Calculations on monoclinic MgZn2Se3 (No. 9) with G0W0 with spin-orbit coupling yield a calculated band gap of 3.21 eV. Calculations on Sr2PtAgSn2 (Pmc21) with r²SCAN+rVV10 yield a formation energy of -0.73 eV per atom.